DFT results

MgZn3O4 (Pmm2), -0.8% uniaxial strain along [100] by DFT-r2SCAN -> CBM effective mass 0.25 m₀
SnZnO2 (P21/m) by PBE0@PBE -> calculated band gap Eg 2.39 eV
monoclinic In9Pb (C2) by DFT-PBEsol -> cell volume per atom 26.2 Å³/atom
orthorhombic B4PSb3 (Amm2) by DFT-PBE -> density 5.483 g/cm3, average nearest-neighbor distance 2.126 angstrom, lattice parameter a 3.609 angstrom, lattice constant b 7.216 angstrom, lattice parameter c 10.22 angstrom, mean distance d_avg of the 4 nearest atoms from the B site 2.214 angstrom
trigonal ScInN2 (P3m1) by DFT-r2SCAN -> calculated band gap Eg 1.85 eV
orthorhombic NiPtSi2 (Pmn2_1), +0.8% isotropic strain within the (100) plane by DFT-r2SCAN -> density of states N(E) averaged over approximately EF ± 0.2 eV 0.285 states/eV per atom
ReO3-type WO3, constrained to the ReO3 lattice by r²SCAN+SOC -> Hill shear modulus 144.7 GPa, Young's modulus E in the Hill approximation 374.5 GPa, C11 774.9 GPa, C12 67.24 GPa, C44 71.48 GPa
orthorhombic MoMnAgO4 (Imma) by PBE+U -> E_form -1.63 eV atom⁻¹